Calculated properties

Calculations on orthorhombic ZnCl2 (uniaxial strain ε = -1.6% along [010]) with DFT-PBEsol yield a longest Zn–X distance (X = first-shell neighbor) of 2.271 Å and a ⟨ε⊥⟩ of 0.326 %.